{"compound": "monoclinic AgCuS2", "space_group": "P21/c, monoclinic", "system": "+2.4% biaxial strain in the (001) plane", "method": "PBE", "longest Ag bond length in the first coordination shell [Å]": 2.567, "out-of-plane strain ε⊥ for the (001) orientation [%]": -2.587}